Computed values

Q: What does PW6B95-D3(BJ)//ωB97X-D3(BJ) give for the pre-reaction complex of the gas-phase protolysis RhF6 + HI → RhF5I + HF (total spin 3/2) (remark: not checked against measurements)?
A: The 298 K enthalpy referenced to the isolated reactants is -111.3 kJ/mol.

Q: What does r²SCAN-D4//ωB97X-D3(BJ) give for the reactant complex of the gas-phase ligand exchange ScCl3 + SiH3N(CH3)2 → Sc(N(CH3)2)Cl2 + SiH3Cl (singlet) (remark: not checked against measurements)?
A: The 298 K enthalpy referenced to the isolated reactants is -148.9 kJ/mol.

Task: estimate the ωB97M-V//ωB97X-D3(BJ) result for the reactant complex of the gas-phase reaction Si(OCH3)3(CH2CH2CH3) + cyclo[NHSiH2NHSiH2] → Si(OCH3)2(CH2CH2CH3)(cyclo[NSiH2NHSiH2]) + CH3OH (singlet; second reactant: a molecular model of a silazane ring of two Si; surface modeled: silicon nitride) (remark: not checked against measurements; a structure keeps a stray imaginary mode).
Answer: 298 K enthalpy referenced to the isolated reactants -30.5 kJ/mol

Q: What does r²SCAN-D4//ωB97X-D3(BJ) give for the product complex of the gas-phase protolysis Ru(EtCp)(dmpd) + N2H4 → Ru(NH2NH)(EtCp) + Hdmpd (singlet; Hdmpd: 2,4-dimethyl-1,3-pentadiene, dmpd: 2,4-dimethylpentadienyl) (remark: not checked against measurements)?
A: The 298 K enthalpy referenced to the isolated reactants is 29.1 kJ/mol.